Simulation summary

TlPaVO$_5$ (space group C2/c)
functional: DFT (r2SCAN)
calculated E$_g$: 0.3 eV

Ag$_2$CdSnTe$_4$ (space group I-42m)
functional: hybrid DFT (HSE06)
calculated E$_g$: 0.6 eV

ThCu$_6$ (space group Pnma)
functional: DFT (r2SCAN)
calculated E$_g$: 0.0 eV

ordered Cs$_{0.8}$K$_{0.2}$I (space group I4/mmm)
functional: hybrid DFT (HSE06)
calculated E$_g$: 4.9 eV

Cs$_2$NaNiBr$_6$ (space group P-3m1)
functional: r2SCAN+U+rVV10
calculated E$_g$: 0.0 eV

LaHfNbN3 (space group P21/m)
functional: hybrid DFT (HSE06)
calculated E$_g$: 0.0 eV

Li2Cu2UTe4 (space group C2/m, no. 12)
functional: hybrid DFT (HSE06)
calculated E$_g$: 0.9 eV

Pb3Ho2Sn3S12 (space group Pmc21)
functional: hybrid DFT (HSE06)
remark: 4f levels left out
calculated E$_g$: 1.4 eV

Sr$_2$MgGe$_2$O$_7$ (space group P-42$_1$m)
functional: hybrid DFT (HSE06)
calculated E$_g$: 5.5 eV

BaCuCo$_2$F$_8$ (space group P-1)
functional: hybrid DFT (HSE06)
calculated E$_g$: 3.5 eV

C$_{26}$H$_{38}$N$_6$S$_2$ (space group P-1)
functional: r2SCAN+rVV10
calculated E$_g$: 3.7 eV

Ag$_2$PO$_4$ (space group P2$_1$/m)
functional: DFT (r2SCAN)
calculated E$_g$: 0.0 eV